- trigonal Ba1 Hf1 O6 Ru1 (P312): DFT (r2SCAN) O-site Vzz 6.73 ×10²¹ V/m², η of the EFG at O 0.52, absolute value of the nuclear quadrupole coupling constant of oxygen 4.17 MHz, frequency of the uppermost O NQR line 1.19 MHz
- rhombohedral Co1 Ga4 La1 Pd2 (R-3m): DFT (r2SCAN) La-site Vzz 5.88 ×10²¹ V/m², η of the EFG at La 0.02, absolute value of the nuclear quadrupole coupling constant of lanthanum 29.3 MHz, frequency of the uppermost La NQR line 6.27 MHz, Co-site Vzz 0.83 ×10²¹ V/m², η of the EFG at Co 0.11
- tetragonal Fr2 H4 Ni1 (P4_2/mnm): DFT (r2SCAN) Fr-site Vzz 9.09 ×10²¹ V/m², η of the EFG at Fr 0.00, Ni-site Vzz 0.81 ×10²¹ V/m², η of the EFG at Ni 0.85, absolute value of the nuclear quadrupole coupling constant of nickel 3.19 MHz, frequency of the uppermost Ni NQR line 1.77 MHz
- monoclinic Fe3 Mn9 Y1 (C2/m): DFT (r2SCAN) Y-site Vzz 3.10 ×10²¹ V/m², η of the EFG at Y 0.02
- monoclinic Br8 Pa2 Se1 (C2/m): r2SCAN+rVV10 Pa-site Vzz -18.1 ×10²¹ V/m², η of the EFG at Pa 0.84, Se-site Vzz 3.25 ×10²¹ V/m², η of the EFG at Se 0.75
- orthorhombic Ag1 Gd1 Rb1 Te3 (Cmcm): r2SCAN+rVV10 Rb-site Vzz 0.85 ×10²¹ V/m², η of the EFG at Rb 0.94, absolute value of the nuclear quadrupole coupling constant of rubidium 2.74 MHz, frequency of the uppermost Rb NQR line 1.56 MHz, Ag-site Vzz -2.33 ×10²¹ V/m², η of the EFG at Ag 0.56
- monoclinic C14H14AgClN4O6 (C2/c): r2SCAN+rVV10 Ag-site Vzz -20.5 ×10²¹ V/m², η of the EFG at Ag 0.35, Cl-site Vzz -0.20 ×10²¹ V/m², η of the EFG at Cl 0.32, absolute value of the nuclear quadrupole coupling constant of chlorine 0.396 MHz, frequency of the uppermost Cl NQR line 0.201 MHz
- monoclinic Cr1 Ga1 O3 (C2/c): r2SCAN+U Ga-site Vzz -4.10 ×10²¹ V/m², η of the EFG at Ga 0.61, absolute value of the nuclear quadrupole coupling constant of gallium 17.0 MHz, frequency of the uppermost Ga NQR line 9.00 MHz
- triclinic Bi1 Br8 Cs1 Sn2 (P-1): r2SCAN+rVV10 Cs-site Vzz -8.96 ×10²¹ V/m², η of the EFG at Cs 0.94, absolute value of the nuclear quadrupole coupling constant of cesium 0.743 MHz, frequency of the uppermost Cs NQR line 0.144 MHz, Bi-site Vzz 14.1 ×10²¹ V/m², η of the EFG at Bi 0.55
- tetragonal Ge4 Ir3 Pt1 Sr2 (P-4m2): DFT (r2SCAN) Sr-site Vzz 2.40 ×10²¹ V/m², η of the EFG at Sr 0.23, absolute value of the nuclear quadrupole coupling constant of strontium 17.7 MHz, frequency of the uppermost Sr NQR line 2.93 MHz
- rhombohedral Ba1 Ca2 Pd9 (R-3m): DFT (r2SCAN) Ba-site Vzz 7.71 ×10²¹ V/m², η of the EFG at Ba 0.00, absolute value of the nuclear quadrupole coupling constant of barium 44.0 MHz, frequency of the uppermost Ba NQR line 22.0 MHz, Ca-site Vzz 0.64 ×10²¹ V/m², η of the EFG at Ca 0.00
- SrCr(PO4)2 (P-1): r2SCAN+U Sr-site Vzz -4.19 ×10²¹ V/m², η of the EFG at Sr 0.80, absolute value of the nuclear quadrupole coupling constant of strontium 30.9 MHz, frequency of the uppermost Sr NQR line 4.87 MHz, Cr-site Vzz 6.90 ×10²¹ V/m², η of the EFG at Cr 0.40
- hexagonal Cu3 Ni3 Zn1 (P6_3/m): DFT (r2SCAN) Ni-site Vzz -1.14 ×10²¹ V/m², η of the EFG at Ni 0.31, absolute value of the nuclear quadrupole coupling constant of nickel 4.48 MHz, frequency of the uppermost Ni NQR line 2.28 MHz, Cu-site Vzz 1.27 ×10²¹ V/m², η of the EFG at Cu 0.96
- Mn3B7O13Br (F-43c): r2SCAN+U Mn-site Vzz 10.7 ×10²¹ V/m², η of the EFG at Mn 0.00, absolute value of the nuclear quadrupole coupling constant of manganese 85.7 MHz, frequency of the uppermost Mn NQR line 25.7 MHz, Br-site Vzz -0.052 ×10²¹ V/m², η of the EFG at Br 0.00
- La3Bi (Pm-3m): r2SCAN+rVV10 La-site Vzz 8.52 ×10²¹ V/m², η of the EFG at La 0.00, absolute value of the nuclear quadrupole coupling constant of lanthanum 42.4 MHz, frequency of the uppermost La NQR line 9.09 MHz, Bi-site Vzz 0.00 ×10²¹ V/m²
- tetragonal Cl1 Cs2 N3 (P4/mbm): r2SCAN+rVV10 Cs-site Vzz -1.58 ×10²¹ V/m², η of the EFG at Cs 0.00, absolute value of the nuclear quadrupole coupling constant of cesium 0.131 MHz, frequency of the uppermost Cs NQR line 0.028 MHz, Cl-site Vzz 0.187 ×10²¹ V/m², η of the EFG at Cl 0.01